Calculated properties

[r2SCAN+rVV10] ZB GaN containing 4.17% magnesium and 2.08% tantalum (cation basis), zero stress, one Ga45Mg2TaN48 special quasirandom structure (SQS) (remark: not checked against measurements): energy relative to the wurtzite phase = 25.4 meV per formula unit
[HSE06 on r2SCAN+rVV10 geometries] rock salt GaN with Ca on 8.33% of the cation sites and Nb on 4.17% of the cation sites, stress-free, one quasi-random Ga42Ca4Nb2N48 cell (remark: the same calculation in r2SCAN+rVV10 missed its lab check): energy relative to the wurtzite phase = 754.3 meV per formula unit
[DFT (LDA)] rock salt AlN with Ca on 12.5% of the cation sites and compensating vacancies on 4.17% of the N sites, stress-free, one quasi-random Al42Ca6N46 cell (remark: the same calculation in r2SCAN+rVV10 missed its lab check): energy relative to the wurtzite phase = 195.1 meV per formula unit
[HSE06 on r2SCAN+rVV10 geometries] ZB GaN containing 8.33% beryllium and 8.33% silicon (cation basis), zero stress, one Ga40Be4Si4N48 special quasirandom structure (SQS) (remark: not checked against measurements): energy relative to the wurtzite phase = -5.5 meV per formula unit
[r2SCAN+rVV10] layered hexagonal (held flat) BeO, stress-free (remark: not checked against measurements): energy relative to the wurtzite phase = 290.6 meV per formula unit
[HSE06 on r2SCAN+rVV10 geometries] cubic rocksalt (B1) Zn0.67Mg0.33O doped with cerium on 4.17% of the cation sites, charge-balanced by vacancies on 4.17% of the cation sites, zero stress, one Zn28Mg16Ce2O48 special quasirandom structure (SQS) (remark: the same calculation in r2SCAN+rVV10 missed its lab check): energy relative to the wurtzite phase = 72.0 meV per formula unit
[HSE06 on r2SCAN+rVV10 geometries] planar-constrained hexagonal h-Al0.75Sc0.25N with 8.33% of the cations replaced by Zn and 8.33% by Zr, zero stress, one Al28Sc12Zr4Zn4N48 special quasirandom structure (SQS) (remark: not checked against measurements): energy relative to the wurtzite phase = 75.9 meV per formula unit
[HSE06 on r2SCAN+rVV10 geometries] rock salt Al0.75Sc0.25N with Ca on 2.08% of the cation sites and O on 2.08% of the anion sites, stress-free, one quasi-random Al35Sc12CaN47O cell (remark: the same calculation in r2SCAN+rVV10 missed its lab check): energy relative to the wurtzite phase = 170.4 meV per formula unit